r2SCAN+rVV10 run on hydrogenated amorphous silicon carbonitride (SiCN:H) with 21% H (modelled as Si46N32C26H28), reaction Si-C + HCl → Si-Cl + H-C of one molecule with one Si-C bond, at one 1.94 Å bond picked for a low transition state, with the attacked Si bonded to 2 N and 2 C, and the leaving C to 4 Si at angles of 85°, 91° and 134° to the bond, at the transition state (remark: the glass is a bond-switching model; the highest of 2 saddles; a higher saddle may lie on the way) finished: q_Bader(attacked Si) = 2.89 e, net atomic charge of the leaving C from Bader analysis = -2.60 e, atoms-in-molecules (AIM) net charge of the molecule's chlorine = -0.62 e, net atomic charge of the transferred H from Bader analysis = 0.28 e
DFT-r2SCAN run on amorphous In-Zn oxide (In:Zn = 5:1), In atom (bonded to 6 O; 3.75 Å from the defect) at interstitial H (charge +1; as a hydroxyl; nearest metals Zn at 2.5 Å, Zn at 2.5 Å, In at 2.7 Å, In at 2.7 Å and In at 2.8 Å) (remark: such values missed their lab check, which had only other elements; a learned potential made the glass) finished: C_Q (e²qQ/h) of ¹¹⁵In = 162 MHz, EFG asymmetry parameter η = 0.28
DFT-r2SCAN run on amorphous Ga-Zn-O with Ga:Zn = 5:1, Ga atom (bonded to 4 O; 2.74 Å from the defect) at an O vacancy (charge +2; the missing O was bonded to 3 Ga; nearest metals Ga at 2.1 Å, Ga at 2.6 Å, Ga at 2.7 Å, Ga at 2.9 Å and Ga at 3.8 Å) (remark: not checked against measurements; a learned potential made the glass; includes a lasting rearrangement of the glass; without the cell's charged background, about 0.2 eV higher per unit of positive charge; with the core hole its sign may differ) finished: ΔEB(Ga 1s, initial state) with respect to the pristine-film Ga average = -0.11 eV, initial-state contribution to the Ga 1s binding energy shift, referenced to the same atom with no defect present = 0.18 eV
DFT-PBEsol run on Re in P63/mmc, in shear on (0001) along [2-1-10], other stresses relaxed (remark: the same calculation in r2SCAN missed its lab check; in r2SCAN the structure is unstable, or nearly so, even before it's strained; earlier instabilities weren't tested) finished: ideal shear strength τ_max (first peak of true stress vs. strain) = 18.2 GPa
DD-PBE0 on HSE06 geometries run on HfO2 in No. 29, Si–H complex (Si_Hf–H_i), charge 0, spin 1/2, about C1 symmetry, nucleus: O with 3 Hf at 2.06 to 2.13 Å, 2.78 Å from the atom with the most spin (remark: this charge is never the stable one; the electron may be partly the host's own) finished: ¹⁷O isotropic hyperfine coupling constant = -18.6 MHz, anisotropic part b of the ¹⁷O hyperfine interaction (A∥ = a_iso + 2b) = -3.86 MHz, ¹⁷O CQ = 1.54 MHz, spin density integrated over the atom's Voronoi cell = 0.034 electrons
RPBE ΔSCF on r2SCAN+rVV10 geometries run on bare Mo(110), N atom (bonded to 3 C and Al) of intact adsorbed AlH3(NMe3), coverage 0.89 per nm² (remark: not checked against measurements; at best metastable, as a reacted form is lower; the hole is probably overscreened in this small cell) finished: core-level N 1s binding-energy shift (relative to N bonded to 3 C and Al in gaseous AlH3(NMe3), after adding the adsorbate-free surface's work function) = 0.04 eV
HSE06 + one-dimensional multiphonon theory run on β-Ga2O3 in C2/m, vacancy of Ga next to interstitial H, on the Ga site with 4 O neighbours at a mean 1.84 Å, net spin 1 μB at charge +1 and 2 μB at charge 0, in a metastable form at charge +1 (remark: may be a broken-symmetry spin state; one charge is never the lowest (negative U); the spin is unsure; the host also self-traps holes; other routes probably dominate; such values missed their lab check badly, and real capture can be far faster) finished: hole capture cross-section σp at 300 K via direct multiphonon emission, defect charge q = 0 before capture = 6.6e-18 cm², hole capture cross-section σp at 150 K via direct multiphonon emission, defect charge q = 0 before capture = 9.8e-18 cm², hole capture cross-section σp at 450 K via direct multiphonon emission, defect charge q = 0 before capture = 5e-18 cm², direct multiphonon rate coefficient for hole capture at T = 300 K into the defect with initial charge q = 0 = 4e-11 cm³/s, activation energy of the hole capture cross section near 300 K for charge state 0 = -0.02 eV
ωB97M-V//ωB97X-D3(BJ) run on post-reaction complex of the ligand exchange NbI5 + Al(C2H5)3 → Nb(C2H5)I4 + Al(C2H5)2I in the gas phase, singlet (remark: not checked against measurements) finished: enthalpy relative to the separated reactants at 298 K = -129.3 kJ mol⁻¹
r2SCAN+rVV10 run on Sr/Nb co-doped orthorhombic Pbcn HfO2 with 3.12% Sr and 6.25% Nb on the cation sites, stress-free, one quasi-random Hf29Nb2SrO64 cell finished: effective coordination number around O = 2.8, d_mean(O), bond length = 2.074 Å
r2SCAN on r2SCAN+rVV10 geometries run on pristine ruthenium (0001) substrate, intact adsorbed Si(nPr)(OMe)3, coverage 0.63 per nm² finished: work function after adsorption = 3.88 eV
rev-vdW-DF2//r2SCAN+rVV10 run on hydroxylated w-ZnO(10-10) (3.0 terminal OH, 3.0 bridging OH and 3.0 H2O per nm²), reaction O-H* + WF6 → O-WF5* + HF (first ligand exchange), 1.34 nm² cell (remark: not checked against measurements; other bonds change too) finished: adsorption energy before reaction, E(adsorbed) − E(separated) = -1.36 eV, reaction energy with both reactants and products at infinite separation = -0.46 eV, pre-desorption reaction energy, from separated reactants to adsorbed products = -1.01 eV, desorption energy E_des (gaseous product) = 0.55 eV
RPBE at r2SCAN's lattice run on 2H-AlN, Si–Zr complex (Si_Al–Zr_Al), charge 0, C1 symmetry, local vibrational mode: the only one, mainly a stretch of N-Si (remark: may lie within the host's longitudinal optical band) finished: wave number within the harmonic approximation = 912 1/cm
DFT-HSE06 run on cubic Y2O3 in No. 206, Cu-on-Y substitution, charge -1, spin 1/2, on the Y site with 6 O at a mean 2.28 Å, about C1 symmetry, nucleus: O with 1 Cu at 2.07 Å and 3 Y at 2.28 to 2.37 Å, 2.07 Å from the atom with the most spin, mean of 2 alike finished: p-orbital spin population in the atom's PAW sphere = 0.054 electrons
DFT-r2SCAN run on O at the Σ9 (221)[1-10] symmetric tilt grain boundary in fcc Ir, substituting for Ir, 1.13 solute atoms per nm² finished: shortest O–Ir interatomic distance = 2.02 Å, net atomic charge of the O solute from Bader analysis = -0.82 e, segregation-induced normal expansion of the grain boundary, relative to the undecorated boundary = -0.01 Å
r2SCAN+rVV10 run on α-cristobalite SiO2(101) surface with 4.9 single silanol groups/nm², reaction O-La(C5H5)2* + H2O → O-La(C5H5)(OH)* + CpH (co-reactant's ligand exchange; following O-H* + LaCp3 → O-La(C5H5)2* + CpH; the grafted La is bonded to two O and two OH of the surface), 1.63 nm² cell finished: vacuum-referenced highest occupied level of the unreacted slab = -5.69 eV, E_LUMO of the slab vs. vacuum (before the step) = -1.69 eV, change in the supercell dipole moment along the outward surface normal from the pre-reaction surface to the TS = -0.03 e Å
LDA on r2SCAN+rVV10 geometries run on a shorted capacitor of polar (Pca21) Hf0.5Zr0.5O2 (111) between Ru(0001) electrodes, 6 cation planes thick, ordered alloy, hcp Ru strained to fit the film, abrupt single-domain model, polarization counted from cubic fluorite, with In in place of all the outermost cations and 1/2 O removed for each outermost cation at its top interface, polarized toward the top interface (remark: not checked against measurements) finished: electric field across the film thickness (negative when opposing the polarisation) = 6.5 MV/cm
DFT-r2SCAN run on amorphous In-Ga-O with In:Ga = 1:2, O atom (bonded to 1 In and 2 Ga; 2.82 Å from the defect) at an O vacancy holding two H (charge +2; as one H on metal and a hydroxyl; the missing O was bonded to 2 Ga; nearest metals Ga at 1.8 Å, Ga at 2.0 Å, Ga at 2.7 Å, In at 3.3 Å and In at 3.5 Å) (remark: such values missed their lab check; a learned potential made the glass) finished: nuclear quadrupole coupling constant C_Q of ¹⁷O = 4.56 MHz, EFG asymmetry parameter η = 0.62
PBEsol on r2SCAN+rVV10 geometries run on a free-standing (001) film of 6 cation layers cut from monoclinic (P21/c) Hf0.5Zr0.5O2, Hf and Zr in alternate planes, 2×1 cell, bare, doped with 1 Ta for Hf and 1 N for O per 53 Å² cell, dopants in the middle layers (remark: not checked against measurements) finished: incorporation energy of Ta from monoclinic TaON, with monoclinic HfO2 as by-product = 0.505 eV per Ta
optB88-vdW on rev-vdW-DF2 geometries run on bare Pt(111), ordered monolayer of the carboxylic acid C12H22O2 (R-COOH → RCOO* + ½ H2, R = undec-10-enyl), 4.28 molecules per nm², 2 per cell (remark: not checked against measurements) finished: energy of reaction per attached molecule starting from the unfunctionalised substrate and the gas (negative if downhill) = -1.50 eV
LAK on r2SCAN geometries run on amorphous oxide with a metal composition of In:Ga:Zn = 1:1:2, In atom (bonded to 5 O; 3.77 Å from the defect) at interstitial H (charge +1; as a hydroxyl; nearest metals In at 2.7 Å, In at 2.8 Å, Zn at 2.9 Å, Zn at 2.9 Å and Ga at 3.1 Å) (remark: such values missed their lab check, which had only other elements; a learned potential made the glass) finished: C_Q (e²qQ/h) of ¹¹⁵In = 140 MHz
LAK on r2SCAN geometries run on amorphous In-Zn-O with In:Zn = 2:1, O atom (bonded to 2 In and 2 Zn; 3.64 Å from the defect) at interstitial H (charge -1; as H on metal; nearest metals In at 1.9 Å, In at 2.0 Å, Zn at 2.5 Å, Zn at 2.8 Å and In at 3.0 Å) (remark: such values missed their lab check; a learned potential made the glass; usually not the lowest form at this charge) finished: nuclear quadrupole coupling constant C_Q of ¹⁷O = -1.78 MHz
HSE06 on r2SCAN geometries run on interstitial Rh in a bond-switching model of normal-density amorphous SiO2, Fermi level at mid-gap (remark: not checked against measurements; the glass is a bond-switching model) finished: preferred charge state = 1 e
CCSD(T)//ωB97X-D3(BJ) run on the gas-phase dissociative ionization e⁻ + Mg(OH)(Me-amd) → Mg(OH)⁺ + Me-amd + 2 e⁻, Me-amd: N,N'-dimethylacetamidinato (remark: not checked against measurements) finished: thermochemical threshold at 0 K = 11.81 eV
r2SCAN+rVV10 run on a 6-atom Al cluster on bare C54-TiSi2(001), lowest flat-lying form (remark: the thin slab distorts; the surface is metastable, as it has a lower form) finished: shortest intracluster Al–Al distance = 2.63 Å, shortest adsorbate–Si(surface) distance = 2.50 Å, net spin magnetisation of the cluster by Hirshfeld partitioning = 0.0 μ_B, adhesion energy relative to the free cluster frozen in its supported geometry (positive = bound) = 13.09 eV